Computed values

[RPBE//r²SCAN+rVV10] CuCl2 surface with (001) orientation, reaction Cu(PF3)* + 2 Cl* → Cu vacancy + CuCl2(PF3)(g) at a top Cu atom (originally bonded to 4 Cl), surface area of 1.67 nm² per cell (remark: not checked against measurements; a lower magnetic state may exist; a state may be metastable; its electronic state is in doubt): E_des of the etch product = 0.15 eV
[rev-vdW-DF2//r²SCAN+rVV10] fluorinated (110) face of rutile-phase SnO2 carrying 9.3 fluorine atoms per square nanometer, reaction Sn(SCH3)3* + F* → Sn vacancy + SnF(SCH3)3(g) at a top Sn atom (originally bonded to 5 O and 1 F), surface area of 1.29 nm² per cell (remark: not checked against measurements; a state may be metastable; sensitive to the slab's thickness): E_des of the etch product = 3.18 eV
[ωB97M-V//r²SCAN+rVV10] fluorinated monoclinic HfO2(-111), with 18.3 F per nm², reaction Hf(C2H5)4* → Hf vacancy + Hf(C2H5)4(g) at a top Hf atom (originally bonded to 6 F; already out on the surface, 6.3 Å from its lattice site), in a rebuilt form of the surface, 1.31 nm² cell (remark: not checked against measurements; includes a rearrangement of the surface; the surface has many rebuilt forms, and lower ones may exist; the surface is metastable, as it has a lower form): E_des of the etch product = 1.92 eV
[ωB97M-V//r²SCAN+rVV10] fluorine-terminated bixbyite-type Y2O3(111) with a F surface density of 3.1 nm⁻², reaction Y(NMe2)2* + F* → Y vacancy + YF(NMe2)2(g) at a top Y atom (originally bonded to 3 O and 3 F), surface area of 1.94 nm² per cell (remark: not checked against measurements; a state may be metastable): E_des of the etch product = 7.84 eV
[HSE06-D3(BJ)//r²SCAN+rVV10] CdF2(111), reaction Cd(NMe2)* + F* → Cd vacancy + CdF(NMe2)(g) at a top Cd atom (originally bonded to 7 F), 1.50 nm² cell (remark: not checked against measurements; a state may be metastable): E_des of the etch product = 3.86 eV
[ωB97M-V//r²SCAN+rVV10] β-phase ZrF4(100) with a single added ZrF4 unit, reaction Zr(CF3COO)* + 3 F* → ZrF3(CF3COO)(g) at the added Zr atom (originally bonded to 6 F), surface area of 1.54 nm² per cell (remark: not checked against measurements): E_des of the etch product = 2.76 eV
[rev-vdW-DF2//r²SCAN+rVV10] α-AlF3(01-12) (CN = 5 site), reaction Al(CF3COO)3* → Al vacancy + Al(CF3COO)3(g) at a top Al atom (originally bonded to 5 F), surface area of 1.92 nm² per cell (remark: not checked against measurements; a state may be metastable): E_des of the etch product = 4.46 eV
[rev-vdW-DF2//r²SCAN+rVV10] LaCl3(10-10), reaction La(N2H4)2* + 3 Cl* → La vacancy + LaCl3(N2H4)2(g) at a top La atom (originally bonded to 8 Cl), 1.96 nm² cell (remark: not checked against measurements; a state may be metastable): E_des of the etch product = 3.99 eV